Simulation summary

Formula	System	Functional	Remark	Isotropic hyperfine coupling constant of ¹⁷⁷Hf [MHz]	Dipolar ¹⁷⁷Hf hyperfine coupling constant T (A∥ = a_iso + 2T) [MHz]
ferroelectric orthorhombic HfO2	pair made of a nitrogen-on-oxygen substitution and hydrogen at an interstitial site, charge +1, spin 1/2, on the O site with 3 Hf at a mean 2.10 Å, about C1 symmetry, nucleus: Hf with 6 O at 2.05 to 2.20 Å, 1 N at 2.13 Å and 1 H at 2.56 Å, 2.13 Å from the atom with the most spin	DD-PBE0 on HSE06 geometries	this charge is never the stable one; the electron may be partly the host's own; the isotropic part lacks core polarization	-16.9	1.52